Within DFT (r2SCAN), the ScCrO4(100) surface (I41/amd) (top layer O, then ScCrO2) is found to have a tensile surface stress averaged over directions of 2.1 N/m.

The (10-10) surface of La3MgAlS7 (P63) (ending in half a plane of Mg over S) was studied in DFT (r2SCAN), where its tensile surface stress averaged over directions equals 0.0 N/m.